Crystal & System & Theory & Remark & ¹⁷O quadrupole coupling constant (C_Q) [MHz] \\
\hline
a-In-Ga-O (cation ratio In:Ga = 3:1) & O atom (bonded to 3 In at 2.02 to 2.10 Å), defect-free quenched configuration #6 & LAK on r2SCAN geometries & such values missed their lab check; a learned potential made the glass & 6.24 \\